{"formula": "SiHCl2 adsorbed on Ni/Si-terminated NiSi(111) precovered with 1.9 dmap per nm²", "case": "1.54 nm² cell, dmap: 1-dimethylamino-2-propoxide", "xc": "r2SCAN+rVV10//rev-vdW-DF2", "remark": "the same calculation in rev-vdW-DF2 missed its lab check on clean surfaces; the layer has a lower arrangement that the search missed; the clean surface's cell may differ in width", "E_ads − E_ads(clean surface), positive if weaker [eV]": -0.14}
{"formula": "C on O's site with added H near the interface of amorphous Al2O3 on amorphous In3GaZn2O8", "case": "2.3 Å into the amorphous In3GaZn2O8 from interface 1", "xc": "TASK", "remark": "one site in one model; one charge is only metastable; the passivant doesn't stay bonded at the defect; includes a wider rearrangement of the stack; an unsure charge correction; its depth differs with its charge; the same calculation in HSE06 missed its lab check", "Fermi level above the amorphous In3GaZn2O8 VBM at which charge states +5 and +4 have equal formation energy [eV]": 3.31}
{"formula": "Si(100)-(2×1), with one Br on each dimer atom", "case": "one impact of a neutral 25 eV Kr atom, incident along the normal, on a line that passes 0.93 Å from Br 2.1 Å above the top and 0.70 Å from Si at the top, slab at 0 K, at the moment of the greatest force on the projectile", "xc": "DFT (r2SCAN)", "remark": "not checked against measurements; one trajectory, not a mean", "relative potential energy (reference: substrate at rest, projectile far from the surface) [eV]": 10.75}
{"formula": "amorphous ternary oxide containing gallium and zinc in a mole ratio of 2 to 1", "case": "O atom (bonded to 2 Ga and 1 Zn; 3.61 Å from the defect) at an O vacancy (charge 0; the missing O was bonded to 2 Ga and 1 Zn; nearest metals Ga at 1.4 Å, Ga at 1.7 Å, Zn at 2.3 Å, Ga at 3.1 Å and Ga at 3.1 Å)", "xc": "DFT (r2SCAN)", "remark": "such values missed their lab check; a learned potential made the glass", "¹⁷O NMR quadrupolar coupling parameter C_Q [MHz]": 5.62, "quadrupolar asymmetry parameter ηQ": 0.09}
{"formula": "monoclinic HfO2", "case": "pair made of a Mg substitutional on Hf and a Zr substitutional on Hf (MgHf–ZrHf), charge state -2", "xc": "DFT (r2SCAN)", "remark": "such values missed their lab check", "O 1s EB(defective) − EB(pristine) in the initial-state picture for an atom 3.1 Å from the defect centre [eV]": -0.90, "O 1s EB(defective) − EB(pristine) in the initial-state picture for an atom 3.3 Å from the defect centre [eV]": -0.87, "O 1s EB(defective) − EB(pristine) in the initial-state picture for an atom 3.7 Å from the defect centre [eV]": -0.81, "O 1s EB(defective) − EB(pristine) in the initial-state picture for an atom 3.8 Å from the defect centre [eV]": -0.36, "initial-state O 1s core-level binding-energy shift relative to the perfect crystal (single atom 4.1 Å from the defect center, lower value of the 2 inequivalent sites at that distance) [eV]": -0.67, "O 1s BE shift vs. defect-free bulk in the initial-state approximation (single atom 4.1 Å from the defect centre, higher-valued of 2 environments at this distance) [eV]": -0.39}
{"formula": "hydroxylated α-cristobalite SiO2(101) (single silanols, 4.9 OH/nm²)", "case": "band of the skeletal bend at CH bonded to two C and Ru (mixed with the bend of CH bonded to two C and Ru; skeletal bend at Ru bonded to five C and two O; the higher in wavenumber of 2 such; one mode per cell) at the reacting site before the step O-Ru(C5H5)* + H2O + H2O → O-Ru(OH)* + CpH + H2O (earlier: RuCp2 binds at O-H and loses Cp as CpH), A_cell = 1.6 nm²", "xc": "r2SCAN+rVV10", "remark": "not checked against measurements", "absolute IR intensity A per cell (E-field perpendicular to the surface) [km/mol]": 1.9}
{"formula": "NW", "sg": "Pm-3m", "case": "Ca substitutional on W (CaW)", "xc": "RPBE on r2SCAN geometries", "remark": "not checked against measurements", "dissolution energy of Ca with elemental bulk Ca and W as reference states [eV]": 2.57}
{"formula": "GeSe in non-crystalline form", "case": "reaction Ge-Ge + H2 → Ge-H + H-Ge of one molecule with one Ge-Ge bond, one typical site, d(Ge–Ge) = 2.55 Å, attacked Ge bound to 2 Se + 2 Ge, leaving Ge to 3 Se + 1 Ge, ∠(attacked–leaving–neighbor) = 105°, 115°, 132°", "xc": "r2SCAN+rVV10", "remark": "not checked against measurements; a learned potential made the glass; includes a lasting rearrangement of the glass", "pre-reaction complex (PRC) formation energy from the free gas molecule and the empty glass host [eV]": 0.47}
{"formula": "amorphous In-Ga-Zn-O (In:Ga:Zn = 1:2:1)", "case": "O atom (neighbours Ga at 1.82 Å (which has 4 O), Ga at 1.85 Å (4 O), In at 2.30 Å (4 O); 3.62 Å from the defect) at an O vacancy (charge 0; the missing O was bonded to 1 In and 3 Ga; nearest metals Ga at 1.4 Å, In at 2.0 Å, Ga at 2.3 Å, Ga at 2.6 Å and Ga at 3.5 Å)", "xc": "DFT (r2SCAN)", "remark": "not checked against measurements; a learned potential made the glass; with the core hole its sign may differ", "initial-state O 1s core-level binding energy shift relative to the O average in the defect-free film [eV]": -0.04, "initial-state ΔBE(O 1s) vs. the same atom without the defect [eV]": -0.45}
{"formula": "HfO4Si", "sg": "I41/amd", "case": "pair made of a B substitutional on Si and a H interstitial defect (B_Si–H_i), charge +1, spin 1/2, about C1 symmetry, nucleus: O with 1 B at 1.55 Å and 2 Hf at 2.33 to 2.46 Å, with the most spin", "xc": "DD-PBE0 on HSE06 geometries", "Fermi contact hyperfine coupling a_iso of ¹⁷O [MHz]": -57.2, "¹⁷O anisotropic HFCC A_aniso (A∥ = A_iso + 2A_aniso) [MHz]": -129, "¹⁷O quadrupolar coupling constant CQ [MHz]": -13.4, "local spin population from Voronoi analysis [electrons]": 0.857}
{"formula": "C replacing O, plus added H, near the interface of an amorphous HfO2 layer on amorphous In3GaZn2O8", "case": "0.5 Å into the a-In3GaZn2O8 from interface 1", "xc": "DFT (r2SCAN)", "remark": "one site in one model; includes a wider rearrangement of the stack; not checked against measurements", "Eb(H) at constant q = +2 (vs. free H atom, Eb > 0 means bound) [eV]": 1.68, "Eb(H) at constant q = +1 (vs. free H atom, Eb > 0 means bound) [eV]": 2.98, "Eb(H) at constant q = 0 (vs. free H atom, Eb > 0 means bound) [eV]": 3.53}
{"formula": "amorphous In-Ga-Zn-O (In:Ga:Zn = 2:1:3)", "case": "O atom (bonded to 4 Zn; 3.29 Å from the defect) at interstitial H (charge -1; as a hydroxyl; nearest metals Zn at 2.3 Å, In at 2.5 Å, Zn at 2.6 Å, In at 2.8 Å and In at 2.8 Å)", "xc": "LAK on r2SCAN geometries", "remark": "such values missed their lab check; a learned potential made the glass; it may ionize in a larger cell; metals trap two of the electrons, and in HSE06 such forms are almost never as stable as charge +1", "¹⁷O NMR quadrupolar coupling parameter C_Q [MHz]": -2.71}
{"formula": "ordered Hf0.5Zr0.5O2", "sg": "Pc", "case": "Y substitutional on Zr (YZr), polar orthorhombic phase, Hf and Zr in alternate (001) planes, charge +1, spin 1, about C1 symmetry, nucleus: O with 2 Zr at 2.07 to 2.15 Å and 1 Hf at 2.16 Å, 2.58 Å from the atom with the most spin", "xc": "r2SCAN on HSE06 geometries", "remark": "a lower, rearranged state exists", "local spin population from Voronoi analysis [electrons]": 0.122}
{"formula": "SiHCl3* → SiCl3* + H* on tetragonal MoSi2(112), Si-terminated, 2.4 (CH3)3CN nm⁻² precoverage", "case": "lateral cell area: 1.65 nm²", "xc": "r2SCAN+rVV10//rev-vdW-DF2", "remark": "the same calculation in rev-vdW-DF2 missed its lab check on clean surfaces' barriers; the barrier may be too low, as DFT didn't follow the whole path", "Ea from the adsorbed reactant [eV]": 0.71, "transition-state energy referenced to the vapour-phase reactant [eV]": 0.34}
{"formula": "the gas-phase oxidative addition Pt(CH3)2(cod) + GeH4 → PtH(GeH3)(CH3)2(cod)", "case": "cod: 1,5-cyclooctadiene", "xc": "transition-state theory with Eckart tunneling on ωB97M-V//ωB97X-D3(BJ)", "remark": "this method missed its lab check on rates; may be far slower at low pressure", "log10 per-collision reaction probability (HPL, 100 °C)": -13.7, "log10 per-collision reaction probability (HPL, 200 °C)": -11.8, "log10 per-collision reaction probability (HPL, 300 °C)": -10.6, "log10 per-collision reaction probability (HPL, 400 °C)": -9.8}
{"formula": "the reaction SiH3N(CH3)2* → N(CH3)2* + SiH3* on Si-terminated NbSi2(10-12) precovered with 3.9 N(CH3)2 per nm²", "case": "1.53 nm² cell", "xc": "harmonic transition-state theory on RPBE//rev-vdW-DF2", "remark": "an adsorbed state may be short-lived; the layer rearranges into a higher form than its reference, and a lower one may exist; the barrier may be far too high, as the top wasn't joined to the reactant; a lower path, on which other bonds change too, may exist; no saddle, as the path falls straight to the products; may be too fast, as any rise to the separated fragments isn't counted; the reactant is unbound in this method, so this means little", "log10 of the rate constant of the forward reaction in s⁻¹ at 200 °C": -14.7, "log10 of the rate constant of the forward reaction in s⁻¹ at 300 °C": -10.6, "log10 of the rate constant of the forward reaction in s⁻¹ at 400 °C": -7.6}
{"formula": "amorphous In-Zn oxide (In:Zn = 2:1)", "case": "O atom (bonded to 3 In; 3.57 Å from the defect) at an O vacancy holding two H (charge +2; as one H on metal and a hydroxyl; the missing O was bonded to 4 In; nearest metals In at 1.9 Å, In at 2.0 Å, In at 2.4 Å, In at 2.6 Å and In at 3.3 Å)", "xc": "HSE06 on r2SCAN geometries", "remark": "such values missed their lab check; a learned potential made the glass; includes a lasting rearrangement of the glass", "¹⁷O NMR quadrupolar coupling parameter C_Q [MHz]": 4.57}
{"formula": "monoclinic Ga2O3", "case": "pair made of a Cl substitutional on O and a Mg substitutional on Ga (ClO–MgGa), charge +1, spin 1/2, on the O site with 3 Ga at a mean 1.91 Å and the Ga site with 6 O at a mean 2.00 Å, about C1 symmetry, nucleus: O with 3 Ga at 1.84 to 1.95 Å, 3.08 Å from the atom with the most spin", "xc": "r2SCAN on HSE06 geometries", "remark": "in a test radical the isotropic part was over 25% off the all-electron value", "Fermi contact hyperfine coupling a_iso of ¹⁷O [MHz]": -5.80, "¹⁷O anisotropic HFCC A_aniso (A∥ = A_iso + 2A_aniso) [MHz]": -6.39}
{"formula": "4H-SiC", "sg": "P63mc", "case": "Mg on Si's site next to S on C's site, 4H polytype, charge +1, spin 1/2, on the quasi-cubic site of C and the quasi-cubic site of Si, about C1 symmetry, nucleus: Mg with 4 C at 2.02 to 2.57 Å and 1 S at 2.36 Å, part of the defect, 2.1 Å from the atom with the most spin", "xc": "DD-PBE0 on HSE06 geometries", "remark": "rough, as it's sensitive to the k-mesh; the isotropic part lacks core polarization", "isotropic hyperfine constant a(²⁵Mg) [MHz]": 6.51, "axial component b of the ²⁵Mg hyperfine tensor (A∥ = A_iso + 2b) [MHz]": -3.66}
{"formula": "the reaction CH2NCH* → CHNCH* + H* on Pt(111)", "xc": "r2SCAN+rVV10//rev-vdW-DF2", "remark": "not checked against measurements", "ΔrE for separately adsorbed species [eV]": 0.04}
{"formula": "gaseous SbH(tBu)2", "case": "name: bis(tert-butyl)hydridoantimony", "xc": "B2GP-PLYP-D3(BJ)//ωB97X-D3(BJ)", "remark": "not checked against measurements", "ionization energy without geometry relaxation [eV]": 7.95, "ionization energy (adiabatic) [eV]": 7.47}
{"formula": "dissociation of adsorbed CH3CH2OH into adsorbed CH3CHOH and H on Cl-precovered Ru(0001) (5.9 Cl atoms per nm²)", "case": "lateral cell area: 1.02 nm²", "xc": "optB88-vdW//rev-vdW-DF2", "remark": "the same calculation in rev-vdW-DF2 missed its lab check on clean surfaces' barriers", "Ea from the adsorbed reactant [eV]": 1.03, "reverse barrier height, Eb,rev, from products at infinite separation on the surface [eV]": 0.63, "transition-state destabilisation relative to the clean surface, both energies referenced to the gas (positive = less stable) [eV]": 0.04}
{"formula": "interstitial H near the interface of Al2O3 on Ge(001)", "case": "0.5 Å into the amorphous Al2O3 from interface 2, the lower (001) face of Ge against Al2O3, bonded to 1 O at charge +1, bonded to 1 O at charge -1", "xc": "hybrid DFT (HSE06)", "remark": "one site in one model; one charge is only metastable; this method missed its lab check", "(+1/0) charge transition level above the Ge VBM [eV]": 1.86, "EC − Et (+1/0, Ge) [eV]": -1.19, "Fermi level above the amorphous Al2O3 VBM at which charge states +1 and 0 have equal formation energy [eV]": 4.11, "trap depth below the conduction band of amorphous Al2O3, +1/0 transition [eV]": 1.32}
{"formula": "luzonite Ga0.75Al0.25As", "sg": "P-43m", "case": "B substitutional on Al (BAl), chemically ordered alloy", "xc": "DD-RSH-CAM", "single stable charge state of the dopant [e]": 0.00}
{"formula": "amorphous ternary oxide containing indium and zinc in a mole ratio of 5 to 1", "case": "Zn atom (bonded to 4 O at 1.93 to 1.98 Å), defect-free, melt-quenched sample 7", "xc": "DFT (r2SCAN)", "remark": "such values missed their lab check; a learned potential made the glass", "QCC C_Q for Zn-67 [MHz]": 11.8, "quadrupolar asymmetry parameter ηQ": 0.50}
{"formula": "aqueous-phase scission of the titanium–oxygen bond in Ti(OH)3-OTi(OH)3 (a molecular model for TiO2) by HF", "case": "4 additional explicit waters, etchant concentration 1 mol/L, via initial coordination of the entering group to the metal", "xc": "r2SCAN-D4/SMD//B3LYP-D4", "remark": "this method missed its lab check; the change with temperature is unreliable; the metal has fewer neighbors than in many solids, so may react far more easily than its film; the metal may hold too few waters; ωB97M-V's barriers on metals are below measured ones; forms with a further bridge, which can be much lower, were left out", "log10 of the pseudo-first-order Eyring rate constant per bond in s⁻¹ at 80 °C and 1 mol/L etchant": 5.5}
{"formula": "adsorbed Al(CH3) on Al/Cu-terminated η2-CuAl(001), axes b < c < a", "case": "lateral cell area: 1.23 nm²", "xc": "rev-vdW-DF2", "remark": "not checked against measurements", "mean energy of formation per adsorbate from Al(s), CH4(g) and H2(g) at 0.8 per nm² [eV]": 0.30, "mean energy of formation per adsorbate from Al(s), CH4(g) and H2(g) at 5.7 per nm² [eV]": 0.00, "mean energy of formation per adsorbate from Al(s), CH4(g) and H2(g) at 8.1 per nm² [eV]": 0.02, "mean energy of formation per adsorbate from Al(s), CH4(g) and H2(g) at 8.9 per nm² [eV]": 0.20, "mean energy of formation per adsorbate from Al(s), CH4(g) and H2(g) at 9.7 per nm² [eV]": 0.35, "mean energy of formation per adsorbate from Al(s), CH4(g) and H2(g) at 10.6 per nm² [eV]": 0.49}
{"formula": "interstitial hydrogen near the interface between amorphous La2O3 and the underlying amorphous SiO2", "case": "in amorphous La2O3, 3.0 Å away from interface 2, relaxed coordination 1 × La + 1 × O in charge state +1 and 3 × La in charge state -1", "xc": "DFT (r2SCAN)", "remark": "one site in one model; a metastable level in HSE06; the H stays a proton, with its electrons on the stack's own atoms; not converged with the cell's size; its depth differs with its charge; the same calculation in HSE06 missed its lab check", "Fermi level above the amorphous La2O3 VBM at which charge states 0 and -1 have equal formation energy [eV]": 0.70}
{"formula": "SiH3N(CH3)2(ads) → N(CH3)2(ads) + SiH3(ads) on Si-terminated TiSi2(111) (C54 phase) precovered with 8.8×10¹⁴ CH3 per cm²", "case": "lateral cell area: 1.36 nm²", "xc": "optB88-vdW//rev-vdW-DF2", "remark": "the same calculation in rev-vdW-DF2 missed its lab check on clean surfaces' barriers; the barrier may be far too high, as the path may not begin at the reactant's lowest pose; the surface itself rearranges; the layer rearranges into a higher form than its reference, and a lower one may exist; may include a further rebuilding of the surface; the barrier may be far too high, as the top wasn't joined to the reactant; no saddle, as the path falls straight to the products", "top of the proposed energy profile, with the gas-phase reactant as the zero of energy [eV]": 1.96}
{"formula": "BAs", "sg": "F-43m", "case": "under a constant hydrostatic pressure of 8 GPa, in tension along [100], other stresses relaxed, stress and strain counted from the hydrostatic state", "xc": "DFT (r2SCAN)", "ΔH at tensile strain ε = 15% [meV/atom]": 249.8, "ΔH at tensile strain ε = 17.5% [meV/atom]": 335.2, "ΔH at tensile strain ε = 20% [meV/atom]": 430.7, "ΔH at tensile strain ε = 22.5% [meV/atom]": 535.3, "ΔH at tensile strain ε = 25% [meV/atom]": 647.1, "ΔH at tensile strain ε = 27.5% [meV/atom]": 763.7}
{"formula": "bare (111)-oriented nickel surface", "case": "Cl atom (in Cl4Mo; bonded to Mo, and to Ni of the surface; one of 2 alike) of the adsorbed product of the step MoCl5 → MoCl4* + Cl*, surface coverage 1.20 nm⁻²", "xc": "RPBE ΔSCF on r2SCAN+rVV10 geometries", "remark": "not checked against measurements; the product may have lower forms", "Cl 2p3/2 binding energy shift relative to Cl bonded to H in gas-phase HCl (work function of the adsorbate-free surface added) [eV]": -4.10}
{"formula": "gaseous TaCl4(OSiMe3)", "case": "name: tetrachloro(trimethylsiloxo)tantalum", "xc": "binary-encounter-Bethe (BEB) theory on G0W0 levels//ωB97X-D3(BJ)", "remark": "not checked against measurements", "electron-impact total ionization cross section (TICS) at 100 eV [Å²]": 30.8, "electron-impact total ionization cross section (TICS) at 200 eV [Å²]": 24.1, "electron-impact total ionization cross section (TICS) at 500 eV [Å²]": 13.9, "electron-impact total ionization cross section (TICS) at 1000 eV [Å²]": 8.37}